{"formula": "triclinic Ta4VMoC4", "sg": "No. 2", "case": "W on the Ta site (W_Ta) (site 2 of 2), 1 out of 12", "xc": "r2SCAN+SOC", "remark": "doubtful: the cells may differ in a second way, such as a distortion that only some of them made, so their differences needn't come from the stated change", "electronic DOS in a window of about ±0.4 eV centered on the Fermi energy [states/eV per atom]": 0.522}
{"formula": "cubic Na16Ba6N", "sg": "No. 229", "case": "neutral Ba vacancy defect (Vac_Ba), supercell of 46 atoms", "xc": "DFT (PBEsol)", "electronic DOS in a window of about ±0.4 eV centered on the Fermi energy [states/eV per atom]": 0.752}
{"formula": "rhombohedral Ti2Al2Hf2C5", "sg": "No. 166", "xc": "r2SCAN meta-GGA", "electronic DOS in a window of about ±0.4 eV centered on the Fermi energy [states/eV per atom]": 0.253}
{"formula": "PtZn3", "sg": "Pm-3m", "xc": "HSE12s", "electronic DOS in a window of about ±0.4 eV centered on the Fermi energy [states/eV per atom]": 0.230}
{"formula": "hexagonal BaIr2In9", "sg": "No. 191", "case": "Cd on the In site (Cd_In) (10-fold site), 1 out of 18", "xc": "r2SCAN+SOC", "electronic DOS in a window of about ±0.4 eV centered on the Fermi energy [states/eV per atom]": 0.206}
{"formula": "rhombohedral RhSb3S8", "sg": "No. 166", "xc": "LAK", "electronic DOS in a window of about ±0.4 eV centered on the Fermi energy [states/eV per atom]": 0.399}
{"formula": "Ti2AgAl3", "sg": "R-3m", "case": "neutral He interstitial, 24-atom cell", "xc": "r2SCAN meta-GGA", "electronic DOS in a window of about ±0.4 eV centered on the Fermi energy [states/eV per atom]": 0.534, "DOS spin polarization near EF [%]": -28.46}
{"formula": "B2 IrAl", "sg": "No. 221", "xc": "r2SCAN meta-GGA", "electronic DOS in a window of about ±0.4 eV centered on the Fermi energy [states/eV per atom]": 0.335}
{"formula": "1T-NbS2", "sg": "P-3m1", "case": "Pt substituting for Nb, 1 in 9", "xc": "r2SCAN meta-GGA", "electronic DOS in a window of about ±0.4 eV centered on the Fermi energy [states/eV per atom]": 0.470}
{"formula": "Zn4CdIn3Ga4", "sg": "I4mm", "xc": "r2SCAN meta-GGA", "electronic DOS in a window of about ±0.4 eV centered on the Fermi energy [states/eV per atom]": 0.369}
{"formula": "cubic MgPt7", "sg": "No. 225", "case": "Cu on the Pt site (Cu_Pt) (next to 12 Pt), 1 out of 28", "xc": "r2SCAN+SOC", "electronic DOS in a window of about ±0.4 eV centered on the Fermi energy [states/eV per atom]": 0.911}
{"formula": "tetragonal V2N", "sg": "No. 136", "xc": "LAK", "electronic DOS in a window of about ±0.4 eV centered on the Fermi energy [states/eV per atom]": 0.797}
{"formula": "triclinic In8GaSi", "sg": "No. 1", "xc": "DFT-LDA", "electronic DOS in a window of about ±0.4 eV centered on the Fermi energy [states/eV per atom]": 0.437}
{"formula": "cubic BeCu", "sg": "No. 221", "case": "Si on the Be site (Si_Be), 1 out of 16", "xc": "HSE06 hybrid DFT", "electronic DOS in a window of about ±0.4 eV centered on the Fermi energy [states/eV per atom]": 0.203}
{"formula": "trigonal TiTaN", "sg": "No. 156", "xc": "HISS", "electronic DOS in a window of about ±0.4 eV centered on the Fermi energy [states/eV per atom]": 0.217}
{"formula": "monoclinic Y3Zn9Al2", "sg": "No. 12", "xc": "HSE12s", "electronic DOS in a window of about ±0.4 eV centered on the Fermi energy [states/eV per atom]": 0.390}
{"formula": "trigonal Sc6Sn2Si", "sg": "No. 157", "case": "Ti on the Sc site (Ti_Sc) (12-fold site), 1 out of 18", "xc": "DFT (PBEsol)", "electronic DOS in a window of about ±0.4 eV centered on the Fermi energy [states/eV per atom]": 1.309, "DOS spin polarization near EF [%]": -2.32, "net spin magnetisation per cell [Bohr magnetons]": 2.808, "largest atomic spin magnetic moment [Bohr magnetons]": 0.479}
{"formula": "trigonal Nb2MoCN2", "sg": "No. 156", "case": "neutral C vacancy defect (Vac_C), supercell of 24 atoms", "xc": "HSE06 hybrid DFT", "electronic DOS in a window of about ±0.4 eV centered on the Fermi energy [states/eV per atom]": 0.263}
{"formula": "cubic HfCo5", "sg": "No. 216", "case": "neutral Hf vacancy defect (Vac_Hf), supercell of 24 atoms", "xc": "HSE06 hybrid DFT", "electronic DOS in a window of about ±0.4 eV centered on the Fermi energy [states/eV per atom]": 0.312}
{"formula": "orthorhombic Y5Si3", "sg": "No. 69", "case": "Ge on the Si site (Ge_Si) (10-fold site), 1 out of 12", "xc": "OFR2", "electronic DOS in a window of about ±0.4 eV centered on the Fermi energy [states/eV per atom]": 1.056}
{"formula": "monoclinic LaPdIn4", "sg": "No. 11", "case": "Cd on the In site (Cd_In) (6-fold site), 1 out of 16", "xc": "r2SCAN meta-GGA", "electronic DOS in a window of about ±0.4 eV centered on the Fermi energy [states/eV per atom]": 0.340}
{"formula": "Fe7Ga3", "sg": "P-1", "case": "Sn substituting for Ga (next to 12 Fe), 1 in 9", "xc": "BEEF-vdW", "electronic DOS in a window of about ±0.4 eV centered on the Fermi energy [states/eV per atom]": 0.696, "DOS spin polarization near EF [%]": -45.04, "net spin magnetisation per cell [Bohr magnetons]": 46.52, "largest atomic spin magnetic moment [Bohr magnetons]": 2.351}
{"formula": "orthorhombic Co3Rh2NiAl6", "sg": "No. 71", "xc": "DFT (PBEsol)", "remark": "doubtful: the average over energy may be far from the value at the Fermi level itself, and can even change the other way", "electronic DOS in a window of about ±0.4 eV centered on the Fermi energy [states/eV per atom]": 0.479}
{"formula": "hexagonal V2FePt6", "sg": "No. 189", "case": "neutral vanadium antisite on the Pt site (12-fold site), supercell of 27 atoms", "xc": "r2SCAN meta-GGA", "remark": "not the ground state; doubtful", "electronic DOS in a window of about ±0.4 eV centered on the Fermi energy [states/eV per atom]": 0.754, "DOS spin polarization near EF [%]": -11.43, "net spin magnetisation per cell [Bohr magnetons]": 5.299, "largest atomic spin magnetic moment [Bohr magnetons]": 3.193}